Computed values

formula  case  theory  remark  result
otherwise clean Si(001)-2×1, with its top layer of Ge  reaction SnH2* → Sn* + H2(g) (elimination from an adsorbed fragment; the group's H leaves with one of its own H atoms) bridging the two atoms of one dimer (Ge and Ge), 2.36 nm² cell  r2SCAN+rVV10  the surface rearranged as it relaxed  transition-state interatomic distance of the H–H bond made in the reaction 1.12 Å; TS bond length of the shorter of the two Sn–H bonds that are cleaved 1.90 Å; R(Sn-H) in the transition-state geometry, longer of the two bonds broken 2.03 Å; minimum possible magnitude of the imaginary frequency at the saddle point 1102 cm⁻¹
H/Si(001)-(2×1) with unrebonded SB-type steps  reaction H* + H* → H2(g) (recombinative desorption) at two neighbouring atoms of a step's edge (Si-H and Si-H), lateral cell area of 4.73 nm²  r2SCAN+rVV10  -  transition-state interatomic distance of the H–H bond made in the reaction 0.82 Å; TS bond length of the shorter of the two Si–H bonds that are cleaved 2.19 Å; R(Si-H) in the transition-state geometry, longer of the two bonds broken 2.20 Å; minimum possible magnitude of the imaginary frequency at the saddle point 497 cm⁻¹